DFT results

According to r²SCAN, GeVO$_{4}$ in I4$_{1}$md (temperature: 300) has a four-phonon contribution to the total scattering rate of heat-carrying phonons at 300 K (BTE, r2SCAN) of 4.8 % and a phonon mean free path at which the normalized cumulative κ$_{L}$ reaches 0.5 (BTE with r2SCAN, T = 300 K) of 38.2 nm.
At the r²SCAN level, Cu$_{2}$SnSe$_{2}$S in Cc (temperature: 300) shows a four-phonon contribution to the total scattering rate of heat-carrying phonons at 300 K (BTE, r2SCAN) of 12.1 % and a phonon mean free path at which the normalized cumulative κ$_{L}$ reaches 0.5 (BTE with r2SCAN, T = 300 K) of 139.2 nm.